At the r²SCAN level, VCo<sub>2</sub>Pt<sub>3</sub> in Cmmm shows a density of states at the Fermi level of 0.71 per eV per atom.
At the r²SCAN level, RhZnSn<sub>4</sub> in I4/mcm shows a density of states at the Fermi level of 0.52 per eV per atom.
According to r²SCAN, Co<sub>6</sub>GaB<sub>2</sub> in Immm has a density of states at the Fermi level of 0.74 per eV per atom.
At the r2SCAN+rVV10 level, La<sub>6</sub>FeBi<sub>2</sub> in Fm-3m shows a density of states at the Fermi level of 0.59 per eV per atom.
At the r²SCAN level, BaAu<sub>6</sub>Ge<sub>3</sub> in R3 shows a density of states at the Fermi level of 0.44 per eV per atom.
At the r²SCAN level, Ba<sub>2</sub>Sr<sub>2</sub>Cu<sub>3</sub>CoO<sub>12</sub> in Pm shows a density of states at the Fermi level of 0.49 per eV per atom.
According to r²SCAN, hR24-WB3 in R-3m has a density of states at the Fermi level of 0.088 per eV per atom.
According to r²SCAN, CoPt2S4 in Imma has a density of states at the Fermi level of 0.43 per eV per atom.